Simulation summary

[r2SCAN+U with independent particles and HSE06's gap, where absorption reaches 1 per μm] V2TiO4 [#227], gap: HSE06, wavelength: 589, thickness: 30 (remark: by direct transitions alone, 0.11 eV above the indirect gap): threshold energy hν for an absorption coefficient of 1 per micron = 2.18 eV
[DFT-r2SCAN] PdCdAs [I4/mmm]: G = 26.3 GPa, E = 72.3 GPa
[DFT-r2SCAN] Ir3Co2Fe3 [#99]: calculated density = 13.78 g/cc, energy above the convex hull of competing phases = 68 meV atom⁻¹, cohesive energy E_c = 5.70 eV/atom, density of states at the Fermi energy = 0.49 per eV per atom
[DFT-r2SCAN] Cs2SnI6 [Fm-3m]: heat of formation = -1.07 eV/atom
[DFT-r2SCAN] Mg7B10O2 [#166]: G = 127 GPa, E = 299 GPa
[DFT-r2SCAN] Tc4MoSi3 [#140], (211)-oriented surface: surface formation energy = 2.34 J m-2
[anisotropic Eliashberg theory in r2SCAN] TcNbN [#129], spin-orbit: if heavy: anisotropic Migdal–Eliashberg critical temperature T_c (r²SCAN, SOC-corrected where applicable) = 6.1 K
[Eliashberg theory (on r2SCAN's linear response, with PBEsol's spin-orbit correction)] In5Te6 [R-3m], spin-orbit: if heavy: ξ_0 (clean limit, r2SCAN + any SOC correction) = 253 nm, relative spread of the superconducting gap over the Fermi surface (r2SCAN, with any SOC correction) = 31 %, λ⟨ω²⟩ (r2SCAN, with any SOC correction) = 52 meV²
[DFT-r2SCAN] Rh3Zn2Al [P-3m1], spin-orbit: if heavy: phonon-limited resistivity at 300 K along the most conductive direction (r2SCAN, with any spin-orbit correction) = 3.55 μΩ-cm, ρ_max/ρ_min over directions (r2SCAN, SOC-corrected where applicable) = 1.10, electron-phonon resistivity at 77 K in the Ziman approximation = 0.55 μΩ-cm, (1/ρ)(dρ/dT) of the phonon-limited resistivity at 300 K in r2SCAN with any SOC correction = 0.366 % per K, r2SCAN Drude scattering time τ of electrons at 300 K, including any SOC correction = 32.2 fs, ħω_p (r2SCAN, incl. any SOC correction) = 6.44 eV
[DFT-r2SCAN] Hf2YYbSi8C3N11 [#1]: magnetic moment per atom = 0.00 Bohr magnetons per atom
[DFT-r2SCAN] In12Cd12Na5 [#217]: energy above the convex hull of competing phases = 20 meV atom⁻¹, density of states at the Fermi energy = 0.17 per eV per atom
[DFT-r2SCAN] Zr3Al2SiN [Fd-3m]: volume = 15.9 Å³/atom